| crystal | space group | system | functional | remark | result |
|---|---|---|---|---|---|
| rock-salt indium(III) arsenide | Fm-3m | (110) face, d_slab = 12.0 Å | rMGGAC | doubtful: the run may have ended in a false, metastable or unconverged electronic or spin state | N(E) within ~0.2 eV of EF 0.371 states/eV per atom |
| Al1 In3 O8 Zn2 | R-3m | Pb_In center, on 1 of 6 sublattice sites | r2SCAN+rVV10 | doubtful | M_tot per cell 0.125 Bohr magnetons; largest on-site spin moment 0.025 Bohr magnetons |
| Cd4 Hg1 Se1 Te4 | Cm | (010) face, d_slab = 4.5 Å | HSE06 | - | ionization energy 5.82 eV |
| In6N3PAs2 | P31m | (10-10) surface, 5.8 Å film | r2SCAN+D4 | - | surface energy γ 0.61 J/m2 |
| Al1 As1 In2 N2 | Imm2 | Vac_Al^{0} center, periodic cell with 30 atoms | r2SCAN | - | largest displacement of a host atom 1.251 Å |
| La1 N1 Ni2 Sb1 | Cmcm | - | LDA | - | N(E) within ~0.4 eV of EF 0.701 states/eV per atom |
| Ag2 Mg1 S4 Si1 | I-42m | Ga_Si center, on 1 of 4 sublattice sites | HSE06 | - | theoretical maximum gap around the Fermi energy 2.467 eV; theoretical gap between the highest occupied and lowest unoccupied levels 0.000 eV |
| Al4 Co1 Rh1 Ru2 | R3m | Cu_Ru center (8-fold site), on 1 of 8 sublattice sites | AM05 | - | N(E) within ~0.4 eV of EF 0.428 states/eV per atom; spin polarisation in the vicinity of the Fermi level -1.59 %; largest on-site spin moment 0.137 Bohr magnetons |